First-principles data

## iridium (Ir) (#225), adsorbed C* on the (111) facet, unreconstructed vicinal (332) surface, close-packed B-type steps (triangular microfacet), terrace width 12.5 Å, one C atom per 8.1 Å of step length
RPBE on rescaled PBEsol geometries results
remark: the same calculation in r2SCAN+rVV10 missed its lab check
binding energy to the step (from its best terrace site to its best step site, positive if it gathers at steps): 0.07 eV
change in the step energy per length (on moving the C from the terrace to the step): -8 meV/Å
log10 of the ratio of its best step site's occupancy to its best terrace site's (dilute Boltzmann estimate at 25 °C): 1.2
log10 of the ratio of its best step site's occupancy to its best terrace site's (dilute Boltzmann estimate at 200 °C): 0.7
log10 of the ratio of its best step site's occupancy to its best terrace site's (dilute Boltzmann estimate at 400 °C): 0.5

## Co (Fm-3m), adsorbed atomic H on the (111) surface, unreconstructed, with the B step (close-packed, with a triangular microfacet), on the vicinal (332) surface with terraces 11.3 Å wide, one H per 7.3 Å of step
GGA-PBEsol results
remark: the same calculation in r2SCAN+rVV10 missed its lab check; the binding is too near zero to tell its sign
binding energy to the step (from its best terrace site to its best step site, positive if it gathers at steps): 0.04 eV
change in the step energy per length (on moving the H from the terrace to the step): -5 meV/Å
log10 of the ratio of its best step site's occupancy to its best terrace site's (dilute Boltzmann estimate at 25 °C): 0.6
log10 of the ratio of its best step site's occupancy to its best terrace site's (dilute Boltzmann estimate at 200 °C): 0.4
log10 of the ratio of its best step site's occupancy to its best terrace site's (dilute Boltzmann estimate at 400 °C): 0.3

## copper (Cu) (#225), adsorbed P* on the (100) facet, on unreconstructed stepped (9 -1 1) with 11.4 Å terraces and step edges parallel to [011], one P every 7.6 Å along the step direction
GGA-PBEsol results
remark: the same calculation in r2SCAN+rVV10 missed its lab check
binding energy to the step (from its best terrace site to its best step site, positive if it gathers at steps): 0.11 eV
change in the step energy per length (on moving the P from the terrace to the step): -14 meV/Å
log10 of the ratio of its best step site's occupancy to its best terrace site's (dilute Boltzmann estimate at 25 °C): 1.9
log10 of the ratio of its best step site's occupancy to its best terrace site's (dilute Boltzmann estimate at 200 °C): 1.2
log10 of the ratio of its best step site's occupancy to its best terrace site's (dilute Boltzmann estimate at 400 °C): 0.8